DFT results

tetragonal Fe2Co2PtAu3 (space group P4mm)
functional: GGA-PBEsol
net moment: 1.2 μB/atom

cubic HfNiSi (space group F-43m), -3% (001) biaxial strain
functional: PBE0
theoretical band gap: 1.5 eV

fluorite-type PtSn2
functional: MACE-MPA-0 (machine-learned potential)
energy of formation: -0.5 eV/atom

rhombohedral Ti4CN3 (space group R-3m), -3% (0001) biaxial strain
functional: GGA-PBEsol
volume: 9 Å³/atom

monoclinic zinc metastannate (ZnSnO3) (space group C2/m), strained +1.5% in shear between [100] and [010]
functional: GGA-PBE
mean distance to the nearest neighbour: 1.988 Å
shortest distance from Sn to its first shell of neighbours: 2.003 Å
longest distance from Sn to its first shell of neighbours: 2.230 Å

hexagonal WMo3N4 (space group P6_3mc), +2% biaxial strain in (0001), no Poisson relaxation
functional: PET-MAD-S 1.6 (machine-learned potential)
energy relative to the unstrained cell: 14.73 meV/atom
mean in-plane stress, positive in tension: 11.33 GPa

tetragonal Pb2HfTiO6 (space group P4mm)
functional: r²SCAN
theoretical band gap: 2.8 eV

monoclinic TaIrO4 (space group P2_1/c), under 10 GPa pressure
functional: GGA-PBEsol
remark: doubtful: the gap is so narrow that the bands may be inverted
hole mass (harmonic mean over directions): 0.968 m_e

CaFe2As2O8 (space group P1)
functional: r²SCAN
net moment: 0.6 μB/atom

hexagonal In2MnFeO6 (space group P-6m2), +3% biaxial strain in (0001), no Poisson relaxation
functional: GGA-PBEsol
largest spin moment on one atom: 3.940 μB
mean in-plane stress, positive in tension: 10.93 GPa

tetragonal TiRhAl2 (space group I4/mmm), lattice parameters set to TiCoAl2 values
functional: GGA-PBE
density of states within about 0.2 eV of the Fermi level: 0.765 states/eV per atom
mean Fermi velocity: 2.415 10⁵ m/s
spin polarisation near the Fermi level: 74.99 %
largest spin moment on one atom: 0.833 μB

rhombohedral ZnIn2SiO6 (space group R-3), +1% (0001) biaxial strain
functional: GGA-PBE
strain normal to the (0001) plane: -0.487 %

LiBiTi2O6 (space group Pmm2), +2.4% uniaxial strain along [100], other dimensions held
functional: GGA-PBE
remark: doubtful
mean electron mass: 1.49 m_e

rhombohedral ScSbSe2Te (space group R3m)
functional: LDA
bulk modulus: 40 GPa

trigonal Ge2BiGaTe5 (space group P3m1)
functional: LDA (VWN)
density of states within about 0.2 eV of the Fermi level: 0.385 states/eV per atom

orthorhombic W2CrO9 (space group Cmmm)
functional: SevenNet-0 (machine-learned potential)
shear modulus (Hill average): 70.76 GPa
Young's modulus (Hill average): 177.2 GPa

rhombohedral ScInN2 (space group R-3m), +3% biaxial strain in (10-10), no Poisson relaxation
functional: GGA-PBEsol
mean in-plane stress, positive in tension: 12.20 GPa

HfSiC2 (space group R3m)
functional: GGA-PBEsol
remark: doubtful
mean electron mass: 0.61 m_e

orthorhombic MnNiB3O7 (space group Cmme)
functional: PBE+U
largest spin moment on one atom: 4.690 μB

B2 TiRu (space group Pm-3m)
functional: vdW-DF-cx
density of states within about 0.2 eV of the Fermi level: 0.272 states/eV per atom

hexagonal zinc sulphide
functional: PBE+D3
theoretical smallest direct gap: 2.232 eV
experiment: band gap 3.91 eV (2H, 2 K, gap at Gamma)

3C-SiC (space group F-43m)
functional: GGA-PBE
energy relative to the R3m structure: 0.36 meV/atom

hexagonal TaVMoP3 (space group P-6)
functional: GGA-PBEsol
energy of formation: -0.9 eV/atom

orthorhombic Sn2HfTiO6 (space group Pmm2), lattice parameters set to Ge2HfTiO6 values
functional: GGA-PBE
remark: doubtful
hole mass (harmonic mean over directions): 0.457 m_e